Simulation summary

compound & system & method & remark & log10 of the probability of reaction per impinging gas molecule at 300 °C, provided the layer does not block it \\
\hline
the reaction CH3CH2I* → C2H5* + I* on Ru(0001) precovered with 2.9 CH2CHCH2 per nm² & 1.02 nm² cell & harmonic transition-state theory on optB88-vdW//rev-vdW-DF2 & the same calculation in rev-vdW-DF2 missed its lab check on clean surfaces' barriers; the program warned about an electronic state; any barrier to entering the layer is left out & 0.0 \\